Computed values

[HSE06 on r2SCAN+rVV10 geometries] Y-substituted Pbca ZrO₂ (antipolar orthorhombic), Y/(all cations) = 6.25%, compensating O vacancy site fraction = 1.56%, in-plane lattice fixed to the polar phase's (001) plane at 0% biaxial strain, most stable orientation of this phase, one Zr₃₀Y₂O₆₃ special quasirandom structure (remark: not checked against measurements): total energy relative to the ferroelectric orthorhombic (Pca2_1) film = -0.9 meV per formula unit
[DFT (LDA)] antipolar HfO₂, orthorhombic, SG 61 (Pbca), polar-phase (111) in-plane lattice, ε_∥ = +2%, this phase in its lowest-energy epitaxial orientation (remark: not checked against measurements): total energy relative to the ferroelectric orthorhombic (Pca2_1) film = -9.7 meV per formula unit
[DFT (r2SCAN)] Mg:HfO₂ in the non-polar Pbcn phase, with Mg on 3.12% of cation sites and compensating V_O on 1.56% of O sites, in-plane lattice fixed to the polar phase's (001) plane at -1% biaxial strain, most stable orientation of this phase, one Hf₃₁MgO₆₃ special quasirandom structure (remark: not checked against measurements): total energy relative to the ferroelectric orthorhombic (Pca2_1) film = 29.1 meV per formula unit
[r2SCAN+rVV10] Al-doped polar orthorhombic Hf₀.₅Zr₀.₅O₂ (Pca2₁) with Al on 6.25% of cation sites and charge-compensating vacancies on 1.56% of O sites, in-plane lattice fixed to the polar phase's (111) plane at -2% biaxial strain, most stable orientation of this phase, one Hf₁₅Zr₁₅Al₂O₆₃ special quasirandom structure (remark: not checked against measurements; the polar phase is strongly distorted; the best-oriented polar phase is strongly distorted): total energy relative to the ferroelectric orthorhombic (Pca2_1) film = 0.0 meV per formula unit
[DFT (LDA)] Ga-doped polar orthorhombic Hf₀.₅Zr₀.₅O₂ (Pca2₁) with Ga on 6.25% of cation sites and charge-compensating vacancies on 1.56% of O sites, in-plane lattice fixed to the polar phase's (111) plane at +1% biaxial strain, most stable orientation of this phase, one Hf₁₅Zr₁₅Ga₂O₆₃ special quasirandom structure (remark: not checked against measurements): total energy relative to the ferroelectric orthorhombic (Pca2_1) film = 0.0 meV per formula unit
[DFT-PBEsol] monoclinic ZrO₂, space group P21/c, doped with scandium (6.25% of cation sites) and containing 1.56% compensating oxygen vacancies, in-plane lattice fixed to the polar phase's (111) plane at +3% biaxial strain, most stable orientation of this phase, one Zr₃₀Sc₂O₆₃ special quasirandom structure (remark: not checked against measurements; the polar phase is strongly distorted): total energy relative to the ferroelectric orthorhombic (Pca2_1) film = -43.4 meV per formula unit
[DFT-PBEsol] Al-doped tetragonal (P42/nmc) HfO₂ with Al on 6.25% of cation sites and compensating vacancies on 1.56% of O sites, in-plane lattice fixed to the polar phase's (111) plane at +1% biaxial strain, most stable orientation of this phase, one Hf₃₀Al₂O₆₃ special quasirandom structure (remark: the same calculation in r2SCAN+rVV10 missed its lab check; the tetragonal cell is distorted, and is tetragonal only on average): total energy relative to the ferroelectric orthorhombic (Pca2_1) film = 26.8 meV per formula unit
[DFT (r2SCAN)] antipolar orthorhombic (Pbca) HfO2 with Sr on 3.12% of the cation sites and compensating vacancies on 1.56% of the O sites, clamped to the polar phase's (111) plane at -3% biaxial strain, in its own lowest orientation, one quasi-random Hf31SrO63 cell (remark: not checked against measurements): total energy relative to the ferroelectric orthorhombic (Pca2_1) film = -30.0 meV per formula unit
[DFT-PBEsol] Si-doped tetragonal HfO₂ (P42/nmc) with 6.25% of the cation sites substituted, in-plane lattice fixed to the polar phase's (001) plane at 0% biaxial strain, most stable orientation of this phase, one Hf₃₀Si₂O₆₄ special quasirandom structure (remark: the same calculation in r2SCAN+rVV10 missed its lab check; the tetragonal cell is distorted, and is tetragonal only on average): total energy relative to the ferroelectric orthorhombic (Pca2_1) film = -7.9 meV per formula unit
[r2SCAN+rVV10] Sr-doped tetragonal (P42/nmc) ZrO₂ with Sr on 3.12% of cation sites and compensating vacancies on 1.56% of O sites, in-plane lattice fixed to the polar phase's (111) plane at +2% biaxial strain, most stable orientation of this phase, one Zr₃₁SrO₆₃ special quasirandom structure (remark: this method missed its lab check; the tetragonal cell is distorted, and is tetragonal only on average): total energy relative to the ferroelectric orthorhombic (Pca2_1) film = 4.4 meV per formula unit
[DFT-PBEsol] La-substituted Pbca Hf₀.₅Zr₀.₅O₂ (antipolar orthorhombic), La/(all cations) = 6.25%, compensating O vacancy site fraction = 1.56%, in-plane lattice fixed to the polar phase's (111) plane at 0% biaxial strain, most stable orientation of this phase, one Hf₁₅Zr₁₅La₂O₆₃ special quasirandom structure (remark: not checked against measurements): total energy relative to the ferroelectric orthorhombic (Pca2_1) film = -7.5 meV per formula unit
[HSE06 on r2SCAN+rVV10 geometries] Ca:HfO₂ in the non-polar Pbcn phase, with Ca on 3.12% of cation sites and compensating V_O on 1.56% of O sites, in-plane lattice fixed to the polar phase's (111) plane at +3% biaxial strain, most stable orientation of this phase, one Hf₃₁CaO₆₃ special quasirandom structure (remark: not checked against measurements): total energy relative to the ferroelectric orthorhombic (Pca2_1) film = -2.3 meV per formula unit